{"formula": "non-crystalline Si0.65C0.29N0.06 (2.643 g/cm3)", "xc": "r2SCAN+rVV10", "remark": "a learned potential made the glass", "Young's modulus (Y) [GPa]": 196, "average bond length [Å]": 2.054, "formation energy per atom (E_form) [eV atom⁻¹]": 0.114, "P [GPa]": -4.6}
{"formula": "non-crystalline Si–N–H (43 at.% Si, 31 at.% N and 26 at.% H, 2.495 g/cm3)", "xc": "r2SCAN+rVV10", "remark": "a learned potential made the glass", "Young's modulus (Y) [GPa]": 144, "average bond length [Å]": 1.882, "formation energy per atom (E_form) [eV atom⁻¹]": -0.513, "P [GPa]": 2.9}
{"formula": "non-crystalline Si–C–N–H (21 at.% Si, 38 at.% C, 27 at.% N and 14 at.% H, 2.864 g/cm3)", "xc": "r2SCAN+rVV10", "remark": "a learned potential made the glass", "Young's modulus (Y) [GPa]": 271, "mean coordination number ⟨r⟩": 3.41, "average bond length [Å]": 1.633, "formation energy per atom (E_form) [eV atom⁻¹]": -0.257, "P [GPa]": 9.7}
{"formula": "amorphous Si79N11C10 at 2.364 g/cm³", "xc": "r2SCAN+rVV10", "remark": "a learned potential made the glass", "Young's modulus (Y) [GPa]": 125, "average bond length [Å]": 2.183, "formation energy per atom (E_form) [eV atom⁻¹]": 0.0714, "P [GPa]": -3.8}
{"formula": "amorphous Si79H15N6 at 2.151 g/cm³", "xc": "r2SCAN+rVV10", "remark": "a learned potential made the glass", "Young's modulus (Y) [GPa]": 92.4, "mean coordination number ⟨r⟩": 3.91, "average bond length [Å]": 2.296, "formation energy per atom (E_form) [eV atom⁻¹]": 0.142, "P [GPa]": -0.20}
{"formula": "non-crystalline N0.46Si0.45C0.09 (2.861 g/cm3)", "xc": "r2SCAN+rVV10", "remark": "a learned potential made the glass", "Young's modulus (Y) [GPa]": 264, "average bond length [Å]": 1.808, "formation energy per atom (E_form) [eV atom⁻¹]": -0.813, "P [GPa]": -8.5}
{"formula": "amorphous Si74C10N9B7 at 2.233 g/cm³", "xc": "r2SCAN+rVV10", "remark": "a learned potential made the glass", "Young's modulus (Y) [GPa]": 122, "average bond length [Å]": 2.177, "formation energy per atom (E_form) [eV atom⁻¹]": 0.152, "P [GPa]": -4.3}
{"formula": "amorphous Si29B38C33 (at.%, ρ = 2.112 g/cm³)", "xc": "r2SCAN+rVV10", "remark": "a learned potential made the glass", "Young's modulus (Y) [GPa]": 160, "average bond length [Å]": 1.841, "formation energy per atom (E_form) [eV atom⁻¹]": 0.344, "P [GPa]": -5.1}
{"formula": "non-crystalline Si–C–H (10 at.% Si, 55 at.% C and 35 at.% H, 2.283 g/cm3)", "xc": "r2SCAN+rVV10", "remark": "a learned potential made the glass", "Young's modulus (Y) [GPa]": 198, "mean coordination number ⟨r⟩": 3.60, "average bond length [Å]": 1.642, "formation energy per atom (E_form) [eV atom⁻¹]": 0.245, "P [GPa]": 11}
{"formula": "amorphous Si60H33O7 at 1.896 g/cm³", "xc": "r2SCAN+rVV10", "remark": "a learned potential made the glass", "Young's modulus (Y) [GPa]": 52.8, "mean coordination number ⟨r⟩": 3.79, "average bond length [Å]": 2.259, "formation energy per atom (E_form) [eV atom⁻¹]": -0.131, "P [GPa]": 0.97}
{"formula": "non-crystalline Si–C–H (25 at.% Si, 55 at.% C and 20 at.% H, 2.339 g/cm3)", "xc": "r2SCAN+rVV10", "remark": "a learned potential made the glass", "Young's modulus (Y) [GPa]": 187, "average bond length [Å]": 1.781, "formation energy per atom (E_form) [eV atom⁻¹]": 0.280, "P [GPa]": 0.76}
{"formula": "amorphous C38Si30N22O10 at 2.655 g/cm³", "xc": "r2SCAN+rVV10", "remark": "a learned potential made the glass", "Young's modulus (Y) [GPa]": 207, "mean coordination number ⟨r⟩": 3.24, "average bond length [Å]": 1.683, "formation energy per atom (E_form) [eV atom⁻¹]": -0.556, "P [GPa]": -1.8}
{"formula": "non-crystalline Si–C–N–H (6 at.% Si, 63 at.% C, 8 at.% N and 23 at.% H, 2.161 g/cm3)", "xc": "r2SCAN+rVV10", "remark": "a learned potential made the glass", "Young's modulus (Y) [GPa]": 180, "mean coordination number ⟨r⟩": 3.25, "average bond length [Å]": 1.510, "formation energy per atom (E_form) [eV atom⁻¹]": 0.148, "P [GPa]": 2.6}
{"formula": "non-crystalline Si–C–H (46 at.% Si, 44 at.% C and 10 at.% H, 2.535 g/cm3)", "xc": "r2SCAN+rVV10", "remark": "a learned potential made the glass", "Young's modulus (Y) [GPa]": 222, "average bond length [Å]": 1.934, "formation energy per atom (E_form) [eV atom⁻¹]": 0.156, "P [GPa]": -7.5}
{"formula": "amorphous C62H17Si11O10 at 2.124 g/cm³", "xc": "r2SCAN+rVV10", "remark": "a learned potential made the glass", "Young's modulus (Y) [GPa]": 145, "mean coordination number ⟨r⟩": 3.15, "average bond length [Å]": 1.552, "formation energy per atom (E_form) [eV atom⁻¹]": -0.144, "P [GPa]": 1.4}
{"formula": "amorphous Si68B32 at 2.021 g/cm³", "xc": "r2SCAN+rVV10", "remark": "a learned potential made the glass", "Young's modulus (Y) [GPa]": 101, "mean coordination number ⟨r⟩": 4.40, "average bond length [Å]": 2.166, "formation energy per atom (E_form) [eV atom⁻¹]": 0.382, "P [GPa]": -4.4}
{"formula": "amorphous C58Si42 at 2.236 g/cm³", "xc": "r2SCAN+rVV10", "remark": "a learned potential made the glass", "Young's modulus (Y) [GPa]": 182, "average bond length [Å]": 1.858, "formation energy per atom (E_form) [eV atom⁻¹]": 0.431, "P [GPa]": -7.4}
{"formula": "non-crystalline B–N–H (48 at.% B, 10 at.% N and 42 at.% H, 2.148 g/cm3)", "xc": "r2SCAN+rVV10", "remark": "a learned potential made the glass", "Young's modulus (Y) [GPa]": 246, "mean coordination number ⟨r⟩": 5.51, "average bond length [Å]": 1.707, "formation energy per atom (E_form) [eV atom⁻¹]": -0.0439, "P [GPa]": 24}
{"formula": "amorphous C31N28Si24H17 at 2.138 g/cm³", "xc": "r2SCAN+rVV10", "remark": "a learned potential made the glass", "Young's modulus (Y) [GPa]": 130, "mean coordination number ⟨r⟩": 3.26, "average bond length [Å]": 1.687, "formation energy per atom (E_form) [eV atom⁻¹]": -0.277, "P [GPa]": -3.6}
{"formula": "amorphous B58Si25H9C8 at 1.777 g/cm³", "xc": "r2SCAN+rVV10", "remark": "a learned potential made the glass", "Young's modulus (Y) [GPa]": 111, "mean coordination number ⟨r⟩": 4.92, "average bond length [Å]": 1.899, "formation energy per atom (E_form) [eV atom⁻¹]": 0.307, "P [GPa]": -4.0}
{"formula": "non-crystalline Si–C–N–H (22 at.% Si, 18 at.% C, 21 at.% N and 39 at.% H, 2.007 g/cm3)", "xc": "r2SCAN+rVV10", "remark": "a learned potential made the glass", "Young's modulus (Y) [GPa]": 94.7, "average bond length [Å]": 1.763, "formation energy per atom (E_form) [eV atom⁻¹]": -0.407, "P [GPa]": -0.36}
{"formula": "amorphous Si88N12 at 2.424 g/cm³", "xc": "r2SCAN+rVV10", "remark": "a learned potential made the glass", "Young's modulus (Y) [GPa]": 129, "average bond length [Å]": 2.247, "formation energy per atom (E_form) [eV atom⁻¹]": 0.0506, "P [GPa]": 0.11}
{"formula": "non-crystalline Si–N–H (44 at.% Si, 17 at.% N and 39 at.% H, 2.139 g/cm3)", "xc": "r2SCAN+rVV10", "remark": "a learned potential made the glass", "Young's modulus (Y) [GPa]": 82.7, "average bond length [Å]": 2.020, "formation energy per atom (E_form) [eV atom⁻¹]": -0.213, "P [GPa]": 3.9}
{"formula": "non-crystalline C0.56Si0.38N0.06 (2.334 g/cm3)", "xc": "r2SCAN+rVV10", "remark": "a learned potential made the glass", "Young's modulus (Y) [GPa]": 187, "average bond length [Å]": 1.819, "formation energy per atom (E_form) [eV atom⁻¹]": 0.345, "P [GPa]": -4.3}